First-principles data

| compound | system | method | remark | result |
|---|---|---|---|---|
| amorphous mixed oxide of indium, gallium and zinc in the atomic proportions 1:1:4 | In atom (with a share of the trapped electrons; neighbours O at 2.10, 2.18, 2.23 and 2.26 Å; nearest metal In at 2.79 Å; 2.48 Å from the defect) at interstitial H (charge -1; as a hydroxyl; nearest metals In at 2.5 Å, Zn at 2.7 Å, Zn at 2.7 Å, Zn at 2.7 Å and Zn at 2.7 Å) | r2SCAN | not checked against measurements; a learned potential made the glass; metals trap two of the electrons, and in HSE06 such forms are almost never as stable as charge +1; includes a lasting rearrangement of the glass; without the cell's charged background, about 0.2 eV higher per unit of positive charge; with the core hole its sign may differ | initial-state contribution to the In 1s binding energy shift from the average over In atoms in the defect-free film 0.13 eV; In 1s BE shift (initial state only, same atom, defective minus pristine) 0.01 eV |
| amorphous-phase Ga2O3 | Ga atom (with a share of the trapped electrons; neighbours O at 1.87, 1.90 and 1.94 Å; nearest metal Ga at 2.39 Å; 4.55 Å from the defect) at interstitial H (charge -1; as a hydroxyl; nearest metals Ga at 2.5 Å, Ga at 2.5 Å, Ga at 2.8 Å, Ga at 3.0 Å and Ga at 3.0 Å) | r2SCAN | such values missed their lab check; a learned potential made the glass; metals trap two of the electrons, and in HSE06 such forms are almost never as stable as charge +1; includes a lasting rearrangement of the glass | ⁷¹Ga C_Q 15.7 MHz; asymmetry ηQ of the quadrupole coupling tensor 0.46 |
| second intermediate in the aqueous cleavage of the Si-Cl bond of SiCl3-Cl by water | 3 further explicit waters, in pure water, associative path; at this point: adduct | B3LYP-D4/C-PCM | - | distance between the central Si and the leaving Cl 2.477 Å; Si–O bond distance (new bond) 1.654 Å; ∠(new ligand–central atom–leaving group) 84 degrees |
| a-SiO2 slab with a surface OH concentration of 4.1 per nm² | reaction O-H* + InMe3 → O-InMe2* + CH4 (first ligand exchange), 1.45 nm² supercell | HSE06-D3(BJ)//r2SCAN+rVV10 with a ωB97M-V cluster correction | not checked against measurements; one patch of a glass that a learned potential made | initial-state adsorption energy ΔE_ads (negative if energetically favourable) -0.83 eV; ΔE_rxn (separated reactants → separated products) -1.92 eV; net energy change for adsorption plus surface reaction, starting from separated reactants and excluding product desorption -2.02 eV; energy change on desorption of the product molecule (adsorbed → gas) 0.10 eV |